First-principles data

HSE06 predicts that MgYCu2 [Fm-3m] has a formation energy of -0.20 eV atom⁻¹. SOGGA predicts that the Mn_Fe defect (next to 8 Fe) in Fe5Co3 [R-3m] (1-in-20 replacement) has an electronic density of states near the Fermi level (within about 0.4 eV) of 0.692 states/eV per atom, a spin polarization near E_F of -27.42 %, a net magnetic moment of the simulation cell (spin only) of 73.6 Bohr magnetons and a largest local magnetic moment (spin contribution) of 2.745 Bohr magnetons. MACE-MPA-0 (machine-learned potential) gives the neutral Nb_Fe defect (next to 6 Fe, 4 Nb and 2 Y) in YNb3Fe8 [P3m1] (36-atom cell, μ_i = μ_i(pure element)) a formation enthalpy of 0.80 eV. rSCAN gives Fe14CoNi [I4/mmm] an electronic density of states near the Fermi level (within about 0.4 eV) of 0.580 states/eV per atom, a spin polarization near E_F of -48.83 % and a largest local magnetic moment (spin contribution) of 2.762 Bohr magnetons. rVV10 gives Ca substituting for Ta (site 2 of 2) in 6R-TaS2 [R3m] (1 in 8) an electronic density of states near the Fermi level (within about 0.4 eV) of 0.418 states/eV per atom. LDA gives MgAl2Nb6C3 [Cm] an electronic density of states near the Fermi level (within about 0.4 eV) of 0.396 states/eV per atom. LDA gives ordered Si0.5Ge0.5S2 [I4_1/a] (remark: doubtful: it includes the strain energy of another functional's geometry) an energy of mixing ΔE_mix (reference states: GeS2 and SiS2, both in space group P42/nmc) of -3.890 meV atom⁻¹. TASK predicts that AlGaSi2O6 [P31m] has a hole effective mass (harmonic mean over directions) of 0.788 m₀. PBEsol gives the La2NiAu2 (010) surface [C2/m] (8.0 Å thick) a work function φ of 3.31 eV. WC gives the Cd_Zn defect (site 2 of 3) in Ca6Zn5Ga [C2/m] (1-in-15 replacement) an electronic density of states near the Fermi level (within about 0.4 eV) of 0.611 states/eV per atom. HISS+SOC predicts that the (100) surface of Rb4KF5 [I4/mmm] (3.9 Å film) (remark: doubtful: it includes the strain energy of another functional's geometry) has a surface energy of 0.30 J/m². r²SCAN+D4 gives the Cu3InSe4 (100) surface [I-42m] (5.6 Å thick) an ionization energy of 5.06 eV. PBEsol predicts that the Ti5Fe4Ga (101) surface [P4/mmm] (5.7 Å thick) has an electronic density of states near the Fermi level (within about 0.2 eV) of 1.030 states/eV per atom. vdW-DF2 gives the Br_S defect (site 4 of 4) in ordered TaW0.5Mo0.5S4 [Imm2] (1-in-16 replacement) an electronic density of states near the Fermi level (within about 0.4 eV) of 0.501 states/eV per atom. MS1 predicts that the (100) surface of AgIn2PSe2 [I-4m2] (4.2 Å film) has an electron affinity (EA) of 4.06 eV. TM gives V4W5 [I4/mmm] (remark: doubtful: it includes the strain energy of another functional's geometry) a formation energy of -0.08 eV atom⁻¹. r2SCAN gives HfZrNi3 [Cmc2_1] an average volume per atom of 15.0 Å^3/atom. PBEsol gives a slab model of the (100) surface of CaFeC (roughly 12 angstroms thick, using the ordered phase's crystallographic axes) a work function φ of 3.41 eV. PET-OMat-S (machine-learned potential) gives In3Al2N2P3 [R3m] a lowest optical-branch frequency at the BZ center (negative for an imaginary mode) of 30.93 cm⁻¹. MACE-MPA-0 (machine-learned potential) predicts that Ti3VFe4 [P4/mmm] has an average volume per atom of 12.7 Å^3/atom. r2SCAN gives PtSbTe [P213] an average volume per atom of 24.0 Å^3/atom. r2SCAN gives ordered PdIn0.5Ga0.5 [P4/mmm] a formation energy of -0.57 eV atom⁻¹. HSE06 predicts that MnAsSe2S2 [P-1] has a largest local magnetic moment (spin contribution) of 3.434 Bohr magnetons. HSE06 gives CaZnCdTeO6 [R3] a formation energy of -1.64 eV atom⁻¹. r2SCAN predicts that a neutral P vacancy (4-fold site) in CsCd4P3 [P4/mmm] (32-atom cell) (remark: doubtful) has a net magnetic moment of the simulation cell (spin only) of 1 Bohr magnetons. PBEsol predicts that Ba2LuInO5 [Cm] has an energy of mixing ΔE_mix (reference states: Ba2Lu2O5 and Ba2In2O5, both in space group C2/m) of 0.574 meV atom⁻¹. r²SCAN+SOC gives the (100) surface of MgHg2Te3 [Cmc21] (20.6 Å film) (remark: doubtful: it includes the strain energy of another functional's geometry) a surface energy of 0.12 J/m². GAM gives the ordered Hg0.5Zn0.5S (010) surface [Cm] (7.9 Å thick) an electron affinity (EA) of 4.25 eV. PBEsol gives a neutral Ag-on-Li antisite in LiRaAgAs2 [I-4m2] (25-atom cell) (remark: doubtful: the average over energy may be far from the value at the Fermi level itself, and can even change the other way) an electronic density of states near the Fermi level (within about 0.4 eV) of 0.273 states/eV per atom. r2SCAN gives a neutral Li interstitial in cubic perovskite TlMnCl3 [Pm-3m] (30-atom cell) a computed largest gap near E_F of 2.952 eV and a computed gap between the highest occupied and lowest unoccupied levels of 0.062 eV. BEEF-vdW gives Zr substituting for V in Nb7V [I4/mmm] (1 in 4) an energy of substitution of 0.18 eV. PET-MAD-S 1.6 (machine-learned potential) gives LaTl5Te4 [C2/m] a bulk elastic modulus of 20 GPa.